DFT results

Calculations on the point defect Pt_{Si} in beta-trisilicon tetranitride (P63/m) (charge -1, spin 1/2, about C1 symmetry, nucleus: N with 3 Si at 1.74 to 1.78 Å, 3.04 Å from the atom with the most spin) with PBEsol on HSE06 geometries yield an isotropic ¹⁴N hyperfine coupling a of 6.40 MHz, an axial ¹⁴N hyperfine coupling b (A∥ = a + 2b) of 1.80 MHz, a quadrupole coupling eQVzz/h of ¹⁴N of -1.85 MHz and a net spin on the atom (in its Voronoi cell) of 0.041 electrons.